| Formula | Case | Functional | Remark | Result |
|---|---|---|---|---|
| free-standing (111) slab of polar orthorhombic (Pca21) Hf0.5Zr0.5O2 with 2 cation layers | c as the polar axis, Hf layers alternating with Zr layers, 45 Å² surface cell with 1 H⁺ bound to the negative side and 1 OH⁻ to the positive side | r²SCAN+rVV10 | the same calculation in HSE06 missed its lab check; sensitive to the arrangement of H; the k-mesh can miss a band edge | ionisation energy I from bulk Ev at the surface with positive bound charge 6.97 eV; bulk-referenced IP on the negative side of the polarization 6.57 eV |
| dehydrated surface of amorphous SiO2 bearing strained, exposed Si centers and 1.4 free OH groups per square nanometer | reaction SnCl4 → SnCl3* + Cl* (opening one of the surface's Si-O bonds), lateral cell area 1.45 nm², under 10 Pa of gas | transition-state theory on r²SCAN+rVV10 | this method missed its lab check on sticking probabilities; an unconfirmed saddle; one patch of a glass that a learned potential made; the slab has a lower form; with estimated vibrations | Arrhenius activation energy referenced to the adsorbed state at 250 °C 0.66 eV; log10 of the prefactor of the reaction from the adsorbed state in s⁻¹ at 250 °C 13.1; log10 k_fwd (k_fwd in s⁻¹, adsorbed reactant) at 250 °C 6.8; log10 of the backward rate constant (s⁻¹) at 250 °C -9.0; log10 of the fraction of impinging molecules that react at 250 °C -2.6 |
| layered hexagonal phase of GaN containing zinc at 4.17% and tantalum at 2.08% of the cation sites, constrained to stay flat | unstressed, disorder represented by a single Ga45Zn2TaN48 quasirandom cell | DFT (LDA) | not checked against measurements | energy relative to the wurtzite phase 439.1 meV per formula unit |
| fluorinated wurtzite ZnO (10-10) surface with an F coverage of 11.9 nm⁻² | ligand transfer F* + Al(C2H5)3 → C2H5* + AlF(C2H5)2, which hands C2H5 to a top Zn atom (originally bonded to 4 F and 1 O), 1.34 nm² supercell | rev-vdW-DF2//r²SCAN+rVV10 | not checked against measurements; a structure isn't fully relaxed; its electronic state is in doubt; the surface is metastable, as it has a lower form | adsorption energy of the reactant in the initial state, negative when bound -1.18 eV |
| SiBr2I2 adsorbate on the Si termination of hexagonal MoSi2(10-11) | - | rev-vdW-DF2 | this method missed its lab check on binding energies | Gibbs adsorption energy within the harmonic approximation at 200 °C and 10 Pa 0.70 eV; Gibbs adsorption energy within the harmonic approximation at 300 °C and 10 Pa 0.97 eV; Gibbs adsorption energy within the harmonic approximation at 400 °C and 10 Pa 1.24 eV |
| amorphous-phase InGaZnO4 | In atom (bonded to 5 O; to 6 O without the defect; 2.47 Å from the defect) at an O vacancy (charge 0; the missing O was bonded to 3 In and 1 Zn; nearest metals Zn at 1.6 Å, In at 2.0 Å, In at 2.3 Å, In at 2.5 Å and Zn at 3.0 Å) | DFT-r2SCAN | not checked against measurements; a learned potential made the glass; with the core hole its sign may differ | initial-state In 1s core-level binding energy shift relative to the In average in the defect-free film 0.21 eV; initial-state In 1s core-level binding energy shift relative to the same atom in the defect-free structure 0.18 eV |
| Al(CH3)ClF(a) → Al(CH3)F(a) + Cl(a) on IrAl(110)-Al/Ir | - | rev-vdW-DF2 | - | d(Al–Cl) at the transition state for the bond being cleaved 3.18 angstrom; absolute value of the transition-state imaginary frequency, frozen slab 39 cm-1; net QTAIM charge on the adsorbate in the transition state -0.13 e; zero-point energy correction to the forward activation energy -0.01 eV |
| slab model of the monoclinic HfO2 (001) surface (P21/c, free-standing, 6 cation layers) | each face losing 2 O per 26 Å² and gaining 2 F for every O lost | r²SCAN+rVV10 | not checked against measurements | surface stress component parallel to the 5.09 Å lattice vector (positive = tensile) -0.78 N/m; surface stress ⊥ 5.09 Å cell edge (+ tensile, − compressive) -0.21 N/m; absolute value of the shear surface stress τxy with x parallel to the 5.09 Å lattice vector 1.39 N/m |